Relaxed structures from a DFT study of P on As's site at the Ga core of the Lomer edge dislocation in GaAs (F-43m)

They can include metastable forms and reference structures, such as a clean host or a free molecule. Learned potentials proposed many of the starting structures, and made any amorphous part.

The defect in the dipole's cell (As279Ga280P), relaxed in r2SCAN:
560
Lattice="19.9079 -20.1493 -2.0116 19.9108 20.1493 1.9971 0 0 16.0337" pbc="T T T"
Ga 5.534 -0.867 -0.058
Ga 19.95 -18.005 -0.008
As 22.048 -16.575 -0.013
As 18.073 -16.513 -0.008
Ga 20.44 -12.252 -0.008
Ga 24.432 -12.286 -0.01
Ga 16.544 -12.142 -0.006
Ga 12.629 -11.976 -0.005
As 26.511 -10.886 -0.01
As 18.532 -10.755 -0.006
As 22.453 -10.814 -0.009
As 10.614 -10.671 -0.004
As 14.638 -10.678 -0.006
Ga 8.627 -6.663 -0.009
Ga 12.597 -6.673 -0.005
Ga 16.497 -6.564 -0.006
Ga 20.367 -6.477 -0.008
Ga 24.378 -6.47 -0.01
Ga 28.469 -6.38 -0.011
Ga 32.584 -6.379 -0.012
As 10.615 -5.359 -0.004
As 6.722 -5.208 -0.013
As 14.503 -5.223 -0.005
As 18.355 -5.038 -0.007
As 22.318 -5.028 -0.008
As 26.357 -4.976 -0.01
As 34.696 -4.976 -0.012
As 30.527 -4.856 -0.011
Ga 9.395 -1.237 -0.005
Ga 11.83 -1.236 -0.004
Ga 15.678 -0.822 -0.007
Ga 1.539 -0.741 -0.003
Ga 19.692 -0.743 -0.007
Ga 23.728 -0.699 -0.009
Ga 37.324 -0.698 -0.014
Ga 27.82 -0.621 -0.01
Ga 33.234 -0.621 -0.012
As 19.554 -19.405 1.997
Ga 18.291 -15.097 1.997
Ga 22.26 -15.149 1.993
As 20.33 -13.678 1.995
As 24.346 -13.741 1.994
As 16.476 -13.52 1.998
Ga 18.53 -9.362 1.998
Ga 22.455 -9.369 1.995
Ga 26.5 -9.396 1.994
Ga 10.612 -9.325 1.998
Ga 14.626 -9.332 1.998
As 8.603 -8.007 1.996
As 12.623 -8.014 1.999
As 16.578 -7.933 1.998
As 20.471 -7.901 1.996
As 24.464 -7.931 1.995
As 28.512 -7.877 1.994
Ga 10.615 -4.028 2.001
Ga 6.844 -3.862 2
Ga 14.386 -3.862 1.999
Ga 18.16 -3.625 1.997
Ga 22.131 -3.596 1.996
Ga 26.222 -3.52 1.994
Ga 34.832 -3.52 1.992
Ga 30.527 -3.362 1.993
As 8.791 -2.511 2
As 12.439 -2.511 2
As 5.119 -2.215 1.986
As 16.111 -2.214 1.998
As 20.049 -2.148 1.997
As 24.059 -2.118 1.995
As 36.992 -2.117 1.991
As 28.224 -2.024 1.994
As 32.828 -2.024 1.992
Ga 8.172 1.898 1.993
Ga 13.049 1.909 1.998
Ga 4.058 2.084 1.997
Ga 17.18 2.098 1.997
Ga 21.192 2.146 1.996
Ga 25.13 2.206 1.996
Ga 35.923 2.206 1.99
Ga 28.792 2.682 1.994
Ga 32.259 2.681 1.992
As 10.613 3.1 1.997
As 6.238 3.463 1.999
As 14.993 3.466 1.998
As 19.098 3.584 1.997
As 23.069 3.637 1.996
As 26.77 3.933 1.994
As 34.281 3.932 1.992
As 30.526 4.278 1.993
Ga 8.6 7.715 2
Ga 12.634 7.716 1.999
Ga 16.712 7.866 1.998
Ga 20.704 7.901 1.997
Ga 24.597 8.009 1.995
Ga 28.511 8.172 1.994
As 10.617 9.241 2
As 14.631 9.264 1.999
As 18.691 9.338 1.998
As 22.611 9.397 1.995
As 26.503 9.472 1.995
Ga 24.646 13.591 1.995
Ga 16.768 13.681 1.998
Ga 20.783 13.683 1.99
As 18.827 15.124 1.998
As 22.797 15.127 1.985
Ga 19.949 -18.006 4.001
As 22.044 -16.57 4
As 18.073 -16.513 4.001
Ga 20.442 -12.255 4.001
Ga 24.432 -12.288 3.999
Ga 16.544 -12.142 4.002
Ga 12.629 -11.975 4.003
As 26.511 -10.887 3.998
As 18.533 -10.757 4.002
As 22.454 -10.815 3.999
As 10.614 -10.669 4.003
As 14.638 -10.678 4.003
Ga 8.632 -6.672 4.005
Ga 12.598 -6.673 4.003
Ga 16.498 -6.564 4.003
Ga 20.368 -6.477 4
Ga 24.378 -6.47 3.999
Ga 28.469 -6.38 3.998
Ga 32.583 -6.379 3.997
As 10.615 -5.36 4.005
As 6.727 -5.221 4.005
As 14.504 -5.223 4.003
As 18.355 -5.038 4.001
As 22.318 -5.028 4
As 26.357 -4.976 3.998
As 34.694 -4.976 3.996
As 30.526 -4.856 3.997
Ga 9.399 -1.238 4.004
Ga 11.833 -1.237 4.005
Ga 5.553 -0.824 3.998
Ga 15.678 -0.822 4.002
Ga 1.539 -0.745 4.007
Ga 19.692 -0.742 4.001
Ga 23.728 -0.699 4
Ga 37.323 -0.698 3.995
Ga 27.819 -0.621 3.998
Ga 33.232 -0.621 3.996
As 7.748 0.526 4.005
As 13.482 0.529 4.002
As 3.676 0.691 4.007
As 17.555 0.695 4.001
As 21.587 0.745 4
As 25.623 0.817 4
As 35.429 0.818 3.995
As 29.281 1.344 3.998
As 31.769 1.344 3.997
Ga 10.615 4.628 4.002
Ga 6.402 4.906 4.005
Ga 14.832 4.909 4.003
Ga 18.885 5.008 4.001
Ga 22.852 5.054 4.001
Ga 26.68 5.307 3.999
Ga 34.371 5.306 3.996
Ga 30.526 5.579 3.997
As 8.581 6.21 4.004
As 12.651 6.21 4.003
As 16.796 6.412 4.002
As 20.814 6.477 4.001
As 24.665 6.632 3.999
As 28.516 6.838 3.998
As 32.535 6.839 3.996
Ga 10.618 10.745 4.004
Ga 14.644 10.755 4.003
Ga 18.692 10.786 4
Ga 22.613 10.792 3.999
Ga 26.516 10.82 3.998
As 16.68 12.221 4.003
As 24.565 12.22 3.998
As 12.631 12.273 4.004
As 20.676 12.257 3.996
Ga 22.984 16.523 3.999
Ga 19.014 16.555 4.002
As 21.095 18.001 3.999
As 19.554 -19.406 6.006
Ga 18.291 -15.097 6.005
Ga 22.26 -15.149 6.007
As 20.33 -13.678 6.006
As 24.346 -13.741 6.004
As 16.476 -13.519 6.007
Ga 18.531 -9.362 6.006
Ga 22.455 -9.369 6.003
Ga 26.5 -9.396 6.002
Ga 10.615 -9.328 6.009
Ga 14.627 -9.332 6.007
As 8.606 -8.013 6.01
As 12.624 -8.015 6.008
As 16.579 -7.933 6.007
As 20.471 -7.901 6.005
As 24.464 -7.931 6.003
As 28.512 -7.877 6.002
Ga 10.616 -4.028 6.009
Ga 6.845 -3.861 6.009
Ga 14.387 -3.862 6.008
Ga 18.161 -3.625 6.005
Ga 22.131 -3.596 6.004
Ga 26.221 -3.52 6.002
Ga 34.831 -3.52 6.001
Ga 30.526 -3.362 6.001
As 8.792 -2.511 6.009
As 12.44 -2.512 6.009
As 5.121 -2.212 6.012
As 16.111 -2.213 6.006
As 20.049 -2.148 6.005
As 24.059 -2.118 6.004
As 36.992 -2.118 5.999
As 28.224 -2.024 6.002
As 32.828 -2.024 6.001
Ga 8.182 1.907 6.01
Ga 13.05 1.909 6.007
Ga 4.054 2.094 6.012
Ga 17.18 2.098 6.005
Ga 21.192 2.146 6.005
Ga 25.129 2.206 6.004
Ga 35.922 2.206 5.999
Ga 28.792 2.683 6.002
Ga 32.259 2.682 6.001
As 10.616 3.103 6.008
As 6.239 3.464 6.01
As 14.994 3.467 6.007
As 19.098 3.585 6.006
As 23.069 3.638 6.005
As 26.77 3.934 6.003
As 34.281 3.933 6.001
As 30.526 4.279 6.002
Ga 8.6 7.715 6.009
Ga 12.634 7.715 6.008
Ga 16.712 7.866 6.006
Ga 20.704 7.901 6.005
Ga 24.598 8.01 6.003
Ga 28.511 8.173 6.002
As 10.617 9.24 6.009
As 14.631 9.264 6.007
As 18.691 9.339 6.005
As 22.611 9.398 6.003
As 26.504 9.474 6.002
Ga 24.644 13.587 6.003
Ga 16.766 13.681 6.007
Ga 20.775 13.675 6.005
As 18.824 15.123 6.006
As 22.787 15.113 6.005
Ga 19.95 -18.005 8.01
As 22.048 -16.575 8.013
As 18.073 -16.513 8.01
Ga 20.44 -12.252 8.009
Ga 24.432 -12.286 8.008
Ga 16.544 -12.142 8.011
Ga 12.629 -11.975 8.013
As 26.511 -10.886 8.007
As 18.532 -10.756 8.01
As 22.453 -10.814 8.008
As 10.613 -10.668 8.015
As 14.637 -10.677 8.011
Ga 8.632 -6.672 8.015
Ga 12.598 -6.673 8.012
Ga 16.498 -6.564 8.011
Ga 20.368 -6.477 8.009
Ga 24.378 -6.47 8.007
Ga 28.469 -6.38 8.006
Ga 32.583 -6.379 8.005
As 10.615 -5.36 8.013
As 6.727 -5.222 8.014
As 14.504 -5.223 8.012
As 18.355 -5.038 8.009
As 22.318 -5.028 8.008
As 26.357 -4.976 8.007
As 34.694 -4.976 8.005
As 30.526 -4.856 8.006
Ga 9.399 -1.238 8.013
Ga 11.833 -1.237 8.013
Ga 5.553 -0.823 8.024
Ga 15.678 -0.822 8.01
Ga 1.539 -0.745 8.017
Ga 19.692 -0.742 8.009
Ga 23.728 -0.699 8.008
Ga 37.323 -0.699 8.003
Ga 27.82 -0.621 8.007
Ga 33.232 -0.621 8.005
As 7.748 0.527 8.016
As 13.482 0.529 8.012
As 3.676 0.691 8.017
As 17.555 0.695 8.009
As 21.587 0.745 8.009
As 25.623 0.817 8.009
As 35.429 0.818 8.003
As 29.281 1.344 8.006
As 31.769 1.344 8.005
Ga 10.615 4.628 8.015
Ga 6.402 4.906 8.015
Ga 14.832 4.91 8.011
Ga 18.885 5.009 8.01
Ga 22.852 5.055 8.009
Ga 26.68 5.308 8.007
Ga 34.371 5.307 8.005
Ga 30.526 5.579 8.006
As 8.581 6.21 8.014
As 12.651 6.21 8.013
As 16.796 6.413 8.011
As 20.814 6.478 8.01
As 24.665 6.633 8.008
As 28.516 6.839 8.007
As 32.534 6.84 8.005
Ga 10.617 10.745 8.013
Ga 14.643 10.754 8.012
Ga 18.689 10.783 8.011
Ga 22.612 10.791 8.008
Ga 26.515 10.818 8.008
As 16.679 12.22 8.011
As 24.564 12.218 8.008
As 12.631 12.272 8.012
As 20.672 12.251 8.01
Ga 22.983 16.525 8.01
Ga 19.012 16.553 8.01
As 21.093 18.001 8.009
As 19.552 -19.404 10.014
Ga 18.29 -15.096 10.014
Ga 22.258 -15.144 10.013
As 20.329 -13.675 10.013
As 24.346 -13.74 10.012
As 16.475 -13.519 10.015
Ga 18.53 -9.361 10.014
Ga 22.454 -9.368 10.012
Ga 26.5 -9.396 10.011
Ga 10.612 -9.325 10.02
Ga 14.626 -9.331 10.016
As 8.603 -8.007 10.024
As 12.623 -8.014 10.017
As 16.578 -7.933 10.015
As 20.471 -7.901 10.013
As 24.464 -7.931 10.011
As 28.512 -7.877 10.01
Ga 10.615 -4.028 10.017
Ga 6.843 -3.862 10.018
Ga 14.386 -3.862 10.016
Ga 18.16 -3.625 10.014
Ga 22.13 -3.596 10.012
Ga 26.221 -3.52 10.011
Ga 34.831 -3.52 10.009
Ga 30.527 -3.362 10.01
As 8.79 -2.512 10.017
As 12.439 -2.511 10.018
As 5.118 -2.214 10.036
As 16.111 -2.214 10.014
As 20.049 -2.148 10.014
As 24.059 -2.118 10.012
As 36.992 -2.118 10.007
As 28.224 -2.024 10.011
As 32.828 -2.024 10.009
Ga 8.173 1.898 10.027
Ga 13.049 1.91 10.016
Ga 4.059 2.085 10.026
Ga 17.18 2.098 10.014
Ga 21.192 2.146 10.013
Ga 25.13 2.206 10.013
Ga 35.923 2.206 10.007
Ga 28.792 2.683 10.01
Ga 32.259 2.681 10.009
As 10.613 3.1 10.02
As 6.238 3.463 10.021
As 14.993 3.467 10.016
As 19.098 3.584 10.014
As 23.069 3.638 10.013
As 26.77 3.934 10.011
As 34.281 3.933 10.009
As 30.526 4.279 10.01
Ga 8.6 7.715 10.018
Ga 12.634 7.716 10.017
Ga 16.712 7.867 10.016
Ga 20.704 7.901 10.014
Ga 24.598 8.01 10.013
Ga 28.511 8.173 10.011
As 10.617 9.241 10.017
As 14.631 9.265 10.016
As 18.691 9.339 10.016
As 22.611 9.398 10.013
As 26.504 9.474 10.013
Ga 24.644 13.587 10.012
Ga 16.766 13.681 10.016
Ga 20.775 13.675 10.015
As 18.824 15.123 10.015
As 22.786 15.113 10.014
Ga 19.948 -18.004 12.018
As 22.041 -16.567 12.017
As 18.072 -16.512 12.018
Ga 20.44 -12.251 12.017
Ga 24.431 -12.286 12.016
Ga 16.544 -12.142 12.019
Ga 12.629 -11.976 12.02
As 26.511 -10.886 12.015
As 18.532 -10.755 12.019
As 22.453 -10.814 12.016
As 10.614 -10.67 12.022
As 14.637 -10.677 12.02
Ga 8.627 -6.662 12.029
Ga 12.597 -6.672 12.021
Ga 16.497 -6.563 12.02
Ga 20.367 -6.476 12.017
Ga 24.378 -6.47 12.015
Ga 28.469 -6.38 12.014
Ga 32.584 -6.379 12.014
As 10.615 -5.359 12.021
As 6.721 -5.208 12.031
As 14.503 -5.223 12.021
As 18.355 -5.038 12.018
As 22.318 -5.028 12.017
As 26.357 -4.976 12.015
As 34.696 -4.976 12.013
As 30.527 -4.856 12.014
Ga 9.394 -1.237 12.022
Ga 11.829 -1.236 12.021
Ga 15.677 -0.822 12.019
Ga 1.538 -0.741 12.026
Ga 19.692 -0.743 12.018
Ga 23.728 -0.699 12.016
Ga 37.324 -0.698 12.012
Ga 27.82 -0.621 12.015
Ga 33.233 -0.621 12.013
As 7.73 0.514 12.032
As 13.481 0.529 12.02
As 3.678 0.681 12.034
As 17.555 0.694 12.018
As 21.586 0.745 12.017
As 25.623 0.817 12.017
As 35.429 0.817 12.011
As 29.281 1.344 12.014
As 31.769 1.343 12.013
Ga 10.616 4.629 12.022
Ga 6.402 4.907 12.025
Ga 14.832 4.909 12.02
Ga 18.885 5.008 12.018
Ga 22.851 5.054 12.017
Ga 26.68 5.307 12.015
Ga 34.371 5.307 12.013
Ga 30.526 5.579 12.014
As 8.581 6.21 12.022
As 12.651 6.211 12.021
As 16.796 6.412 12.02
As 20.814 6.477 12.018
As 24.665 6.632 12.016
As 28.516 6.838 12.015
As 32.535 6.839 12.013
Ga 10.618 10.746 12.021
Ga 14.644 10.755 12.021
Ga 18.692 10.786 12.021
Ga 22.613 10.792 12.018
Ga 26.516 10.82 12.017
As 16.68 12.221 12.02
As 24.565 12.22 12.017
As 12.631 12.273 12.021
As 20.676 12.257 12.023
Ga 22.984 16.522 12.02
Ga 19.015 16.555 12.019
As 21.095 18 12.019
Ga 5.532 -0.865 12.078
As 19.552 -19.405 14.022
Ga 18.29 -15.096 14.022
Ga 22.257 -15.144 14.021
As 20.328 -13.675 14.022
As 24.346 -13.74 14.02
As 16.476 -13.519 14.024
Ga 18.53 -9.361 14.023
Ga 22.454 -9.368 14.02
Ga 26.501 -9.396 14.019
Ga 10.614 -9.328 14.026
Ga 14.626 -9.332 14.024
As 8.604 -8.013 14.027
As 12.624 -8.015 14.024
As 16.578 -7.933 14.024
As 20.471 -7.901 14.022
As 24.464 -7.93 14.02
As 28.512 -7.877 14.019
Ga 10.609 -4.028 14.025
Ga 14.383 -3.861 14.025
Ga 6.81 -3.822 14.026
Ga 18.159 -3.625 14.022
Ga 22.13 -3.597 14.021
Ga 26.222 -3.52 14.019
Ga 34.837 -3.52 14.017
Ga 30.528 -3.362 14.018
As 8.784 -2.51 14.025
As 12.434 -2.512 14.026
P 5.133 -2.224 14.028
As 16.109 -2.214 14.023
As 20.048 -2.148 14.022
As 24.059 -2.118 14.021
As 37.003 -2.119 14.016
As 28.225 -2.024 14.019
As 32.832 -2.024 14.017
Ga 8.18 1.9 14.026
Ga 13.049 1.909 14.024
Ga 4.051 2.097 14.029
Ga 17.18 2.098 14.022
Ga 21.192 2.146 14.021
Ga 25.129 2.206 14.021
Ga 35.922 2.206 14.015
Ga 28.792 2.682 14.019
Ga 32.259 2.681 14.018
As 10.615 3.102 14.025
As 6.239 3.463 14.027
As 14.993 3.466 14.024
As 19.098 3.584 14.022
As 23.069 3.637 14.022
As 26.77 3.933 14.019
As 34.281 3.933 14.017
As 30.526 4.278 14.018
Ga 8.6 7.716 14.026
Ga 12.635 7.716 14.025
Ga 16.712 7.866 14.024
Ga 20.704 7.901 14.022
Ga 24.597 8.009 14.02
Ga 28.511 8.173 14.019
As 10.617 9.241 14.026
As 14.632 9.264 14.024
As 18.691 9.338 14.024
As 22.611 9.398 14.021
As 26.503 9.473 14.02
Ga 24.645 13.591 14.02
Ga 16.768 13.681 14.024
Ga 20.783 13.685 14.03
As 18.827 15.124 14.023
As 22.798 15.129 14.035
As 7.731 0.514 16.021
As 13.481 0.529 16.028
As 3.68 0.679 16.022
As 17.555 0.695 16.026
As 21.586 0.745 16.025
As 25.623 0.817 16.025
As 35.43 0.817 16.019
As 29.281 1.344 16.023
As 31.769 1.343 16.022
Ga 10.616 4.629 16.029
Ga 6.402 4.907 16.03
Ga 14.832 4.909 16.028
Ga 18.885 5.008 16.027
Ga 22.851 5.054 16.026
Ga 26.68 5.307 16.024
Ga 34.371 5.306 16.021
Ga 30.526 5.578 16.023
As 8.581 6.211 16.03
As 12.651 6.211 16.029
As 16.796 6.412 16.028
As 20.814 6.477 16.026
As 24.665 6.631 16.024
As 28.516 6.838 16.023
As 32.535 6.839 16.022
Ga 10.618 10.746 16.03
Ga 14.644 10.755 16.029
Ga 18.69 10.784 16.028
Ga 22.615 10.791 16.025
Ga 26.514 10.819 16.024
As 16.68 12.22 16.028
As 24.565 12.221 16.024
As 12.632 12.273 16.029
As 20.674 12.252 16.026
Ga 19.027 16.553 16.027
Ga 23.042 16.567 16.029
As 21.115 18.001 16.026
